First-principles data

Formula & Space group & System & Method & Remark & Result \\
\hline
Lu4SSeTe2 & P2/m & - & AM05 & - & D(E) averaged from about 0.4 eV below to about 0.4 eV above E_F 0.371 states/eV per atom \\
Nb2NiPt & C2/m & - & PBEsol & - & D(E) averaged from about 0.4 eV below to about 0.4 eV above E_F 0.922 states/eV per atom \\
LaPd6Si4 & P-6m2 & - & BEEF-vdW & - & D(E) averaged from about 0.4 eV below to about 0.4 eV above E_F 0.458 states/eV per atom \\
AgIn5 & P4/mmm & Mg_{In} (site 3 of 3), 1 in every 20 substituted & r2SCAN+SOC & - & D(E) averaged from about 0.4 eV below to about 0.4 eV above E_F 0.411 states/eV per atom \\
Co4Cu2Ni & C2/m & - & r2SCAN & - & D(E) averaged from about 0.4 eV below to about 0.4 eV above E_F 0.791 states/eV per atom; spin polarization near the Fermi level -65.42 %; largest local magnetic moment (spin contribution) 1.952 Bohr magnetons; mixing energy relative to Co5Cu2 and Ni5Cu2 in the C2/m structure 5.467 meV per atom \\
Ti2Co5Ag3 & P3m1 & Cd substituting for Ag (site 1 of 3), 11.1% Cd & r2SCAN & - & D(E) averaged from about 0.4 eV below to about 0.4 eV above E_F 0.834 states/eV per atom; spin polarization near the Fermi level -42.99 %; total magnetization of the cell 27.21 Bohr magnetons; largest local magnetic moment (spin contribution) 1.986 Bohr magnetons \\
AgBa4Zn & P4/mmm & Cd_{Zn}, 1 in every 4 substituted & HSE06 & - & D(E) averaged from about 0.4 eV below to about 0.4 eV above E_F 0.920 states/eV per atom \\
In4La2MgZn3 & C222 & - & HISS & - & D(E) averaged from about 0.4 eV below to about 0.4 eV above E_F 0.270 states/eV per atom \\
Co2FeAl & Fm-3m & Zn substituting for Al, 1 in 8 & r2SCAN & - & D(E) averaged from about 0.4 eV below to about 0.4 eV above E_F 0.466 states/eV per atom; spin polarization near the Fermi level -21.21 %; total magnetization of the cell 40.47 Bohr magnetons; largest local magnetic moment (spin contribution) 2.941 Bohr magnetons \\
C2NbTa2W & P3m1 & V_{Ta}[0] (site 1 of 2), 24-atom supercell & r2SCAN & - & D(E) averaged from about 0.4 eV below to about 0.4 eV above E_F 0.357 states/eV per atom \\
AlRu6Ti5 & Immm & - & AM05 & - & D(E) averaged from about 0.4 eV below to about 0.4 eV above E_F 0.357 states/eV per atom \\
MnRh5Se8 & I-4m2 & Ir_{Rh} (4-fold site), 1 in every 10 substituted & PBEsol & - & D(E) averaged from about 0.4 eV below to about 0.4 eV above E_F 0.516 states/eV per atom; spin polarization near the Fermi level 3.55 %; total magnetization of the cell 4.738 Bohr magnetons; largest local magnetic moment (spin contribution) 3.224 Bohr magnetons \\
Ag2AsS4Zn & I-4 & Se_{As}, 1 in every 4 substituted & LDA & doubtful: the cells may differ in a second way, such as a distortion that only some of them made, so their differences needn't come from the stated change & D(E) averaged from about 0.4 eV below to about 0.4 eV above E_F 0.196 states/eV per atom \\
Cu3SbTe4 & I-42m & neutral Cu vacancy (site 1 of 2), 40-atom cell & PBEsol & - & D(E) averaged from about 0.4 eV below to about 0.4 eV above E_F 0.431 states/eV per atom \\
AgAu2Mg2 & P4/mbm & V_{Au}[0], 30-atom supercell & PBEsol & - & D(E) averaged from about 0.4 eV below to about 0.4 eV above E_F 0.311 states/eV per atom \\
Cu4Ni4Zn & I4/mmm & Pd_{Cu}, 1 in every 12 substituted & SOGGA & - & D(E) averaged from about 0.4 eV below to about 0.4 eV above E_F 1.069 states/eV per atom \\